r²SCAN run on CdO in Fm-3m finished: ΔHf = -1.26 eV atom⁻¹ [lab value: formation enthalpy -61 kcal/mol (NaCl structure)]
r²SCAN run on Sn2(PO4)Cl in Ama2 finished: density ρ = 4.27 g cm⁻³, formation energy with respect to competing phases = -10 meV/atom, cohesive energy Ec = 4.64 eV atom⁻¹
r²SCAN run on Zn8TeSe7 in F-43m, (110) surface finished: depth of the conduction band minimum below the vacuum level in semilocal DFT = 4.25 eV, IE (semilocal DFT) = 5.78 eV
r²SCAN run on La2FeGaO6 in P21/c, neutral Va(O) defect, oxygen chemical potential at its upper limit finished: formation energy = 4.97 eV
the study of a defect (r²SCAN+rVV10, against HSE06's band edges) run on Ag2In2Se3S in C2, interstitial Be finished: energy of formation of the defect with the Fermi energy at the gap centre, in the growth limit that favours it = 2.05 eV, ΔEf of the interstitial (EF at mid-gap, μ of the pure element) = 0.07 eV
HSE run on Ag2MgGeO4 in Pc finished: calculated minimum direct energy gap = 2.29 eV
r²SCAN run on Tb3Dy2S6 in C2/m finished: cell volume per atom = 22.8 Å3/atom
r²SCAN run on CaTi2Rh3 in P4/mmm finished: compression modulus = 132 GPa
r²SCAN+rVV10 run on NdLuO3 in Pnma finished: compression modulus = 164 GPa
r²SCAN run on HoMgCd in P-62m finished: density ρ = 6.82 g cm⁻³, formation energy with respect to competing phases = -11 meV/atom, total DOS at the Fermi energy = 0.73 per eV per atom
r²SCAN run on Er4Ni3Ge in Pmm2 finished: density ρ = 9.55 g cm⁻³, formation energy with respect to competing phases = 38 meV/atom, total DOS at the Fermi energy = 0.66 per eV per atom
r²SCANh run on Mg8Hg3BeS12 in P1 finished: cell volume per atom = 22.5 Å3/atom